Calculated properties

| Compound | Symmetry | Case | Theory | Remark | Workfunction [eV] |
|---|---|---|---|---|---|
| V₇W₂Mo₂ (1 0 0) surface | #12 | 5.4 Å thick film | HSE03 | - | 3.47 |
| PtNi₂ | - | (010)-oriented slab, slab thickness of about 11 Å | DFT (LDA) | - | 5.51 |
| Zr₄SiC₂P (112̄0) surface | #187 | 6.7 Å thick film | HSE12 | - | 2.99 |
| VPt2S4Te2 | C2/m | sheet, 1 layer | HSE06+D3(BJ) | doubtful: the cells may differ in a second way, such as a distortion that only some of them made, so their differences needn't come from the stated change | 5.20 |
| Au₈CuIn₂ (0 0 1) surface | #71 | 17.7 Å thick film | DFT (r2SCAN) | - | 4.56 |
| AuZn₂Ga (1 1 0) surface | #123 | 4.9 Å thick film | DFT (r2SCAN) | - | 4.41 |
| MoIr2 | Cmcm | (010) surface, 14.3 Å film | DFT-PBEsol | - | 5.57 |
| dinickel silicide | - | (100)-oriented slab, approx. thickness 8 Å, Pt instead of the outermost Ni | HISS | - | 5.19 |